(110) TaWMoSi6 surface (I4mm), 4.5 Å film
functional: r2SCAN
computed E_gap: 0.0 eV